When atokite (Pd$_3$Sn) is calculated with r2SCAN meta-GGA (remark: without LO-TO splitting), the highest phonon wavenumber at q = 0 (without LO–TO splitting) is 198 cm-1.
When trigonal InSiTe$_3$ [P$\bar{3}$1m, No. 162] ((0001)-plane biaxial strain: +2.4%, cell clamped out of plane) is calculated with r²SCAN+D3(BJ) (remark: without LO-TO splitting), the highest phonon wavenumber at q = 0 (without LO–TO splitting) is 485 cm-1.
We ran DFT (PBEsol) on LuTa2Ru3 [P4/mmm] (remark: without LO-TO splitting) and found that its highest phonon wavenumber at q = 0 (without LO–TO splitting) is 198 cm-1.
When tetragonal MgZnGe$_2$As$_4$ [I$\bar{4}$, No. 82] is calculated with MACE-MPA-0 (machine-learned potential) (remark: without LO-TO splitting), the highest phonon wavenumber at q = 0 (without LO–TO splitting) is 298 cm-1.
When orthorhombic In$_4$NP$_3$ [Pmm2, No. 25] is calculated with r2SCAN meta-GGA (remark: without LO-TO splitting), the highest phonon wavenumber at q = 0 (without LO–TO splitting) is 491 cm-1.
We ran r2SCAN meta-GGA on Sr4Zn [I4/m] (remark: without LO-TO splitting) and found that its highest phonon wavenumber at q = 0 (without LO–TO splitting) is 110 cm-1.
When cubic ScCo$_2$Al [Fm$\bar{3}$m, No. 225] is calculated with DFT (PBEsol) (remark: without LO-TO splitting), the highest phonon wavenumber at q = 0 (without LO–TO splitting) is 332 cm-1.
We ran HSE06 hybrid DFT on tetragonal FeIr$_2$Al$_3$ [P4/mmm, No. 123] (remark: without LO-TO splitting) and found that its highest phonon wavenumber at q = 0 (without LO–TO splitting) is 445 cm-1.
When tetragonal SbSeO [I4/mmm, No. 139] (keeping the SbSO lattice) is calculated with SevenNet-0 (machine-learned potential) (remark: without LO-TO splitting), the highest phonon wavenumber at q = 0 (without LO–TO splitting) is 398 cm-1.
We ran HSE06 hybrid DFT on tetragonal Cd$_3$SnSeTe$_3$ [P4/mmm, No. 123] (remark: without LO-TO splitting) and found that its highest phonon wavenumber at q = 0 (without LO–TO splitting) is 147 cm-1.
When rhombohedral NaLi$_2$BiBr$_6$ [R$\bar{3}$, No. 148] (+0.75% isotropic strain within the (0001) plane) is calculated with r2SCAN meta-GGA (remark: without LO-TO splitting), the highest phonon wavenumber at q = 0 (without LO–TO splitting) is 246 cm-1.
We ran r2SCAN meta-GGA on rhombohedral BaNiSn$_2$ [R$\bar{3}$m, No. 166] (remark: without LO-TO splitting) and found that its highest phonon wavenumber at q = 0 (without LO–TO splitting) is 179 cm-1.
We ran DFT (PBEsol) on trigonal BaTiNb$_2$O$_8$ [P$\bar{3}$m1, No. 164] (uniaxial [11$\bar{2}$0] strain of -3%) (remark: without LO-TO splitting) and found that its highest phonon wavenumber at q = 0 (without LO–TO splitting) is 959 cm-1.
We ran DFT (PBEsol) on Sr₂CdMoO₆ [No. 87] (remark: without LO-TO splitting) and found that its highest phonon wavenumber at q = 0 (without LO–TO splitting) is 790 cm-1.
When L12 TiIr3 [Pm-3m] (at 5 GPa) is calculated with CHGNet 0.3.0 (machine-learned potential) (remark: without LO-TO splitting), the highest phonon wavenumber at q = 0 (without LO–TO splitting) is 156 cm-1.
When monoclinic RbTlS$_5$ [Cm, No. 8] is calculated with DFT-LDA (remark: without LO-TO splitting), the highest phonon wavenumber at q = 0 (without LO–TO splitting) is 472 cm-1.
We ran HSE06 hybrid DFT on Ti3Zn2Sn [P4/mmm] (remark: without LO-TO splitting) and found that its highest phonon wavenumber at q = 0 (without LO–TO splitting) is 229 cm-1.
We ran HSE06 hybrid DFT on tetragonal Ti$_2$FeH$_2$ [I4/mmm, No. 139] (remark: without LO-TO splitting) and found that its highest phonon wavenumber at q = 0 (without LO–TO splitting) is 1323 cm-1.
We ran DFT (PBEsol) on tetragonal Mg$_2$NbCu$_3$ [P4/mmm, No. 123] (remark: without LO-TO splitting) and found that its highest phonon wavenumber at q = 0 (without LO–TO splitting) is 263 cm-1.
When monoclinic Cs$_4$SiGeS$_6$ [Cm, No. 8] is calculated with DFT (PBEsol) (remark: without LO-TO splitting), the highest phonon wavenumber at q = 0 (without LO–TO splitting) is 571 cm-1.
We ran DFT (PBEsol) on tetragonal Ta$_4$TiW$_5$ [P4/mmm, No. 123] (remark: without LO-TO splitting) and found that its highest phonon wavenumber at q = 0 (without LO–TO splitting) is 278 cm-1.
When rhombohedral ZnGePAs [R3m, No. 160] is calculated with DFT (PBEsol) (remark: without LO-TO splitting), the highest phonon wavenumber at q = 0 (without LO–TO splitting) is 367 cm-1.
When tetragonal Sc$_3$RhIn$_2$ [P4/mmm, No. 123] is calculated with HSE06 hybrid DFT (remark: without LO-TO splitting), the highest phonon wavenumber at q = 0 (without LO–TO splitting) is 264 cm-1.
We ran HSE06 hybrid DFT on orthorhombic VW$_2$C$_2$ [Immm, No. 71] (remark: without LO-TO splitting) and found that its highest phonon wavenumber at q = 0 (without LO–TO splitting) is 733 cm-1.